At the DFT-PBEsol level, the band of the rock of CH3 bonded to N (mixed with the antisymmetric N-C stretch of CH3 bonded to N; bend of OH bonded to Si; the 2nd highest in wavenumber of 3 such; 10 modes per cell) at the reacting site after the step O-SiMe3* + Sn(NMe2)4 → O-Sn(NMe2)3* + SiMe3(NMe2) (earlier: SiMe3(NMe2) binds at O-H and loses NMe2 as HNMe2) on (101) surface of α-cristobalite SiO2 with 4.9 Q³ silanols/nm² (1.6 nm² cell) (remark: such values missed their lab check in r2SCAN+rVV10; the product may have lower forms) shows a harmonic band position averaged over modes with intensities as weights of 1092 cm⁻¹.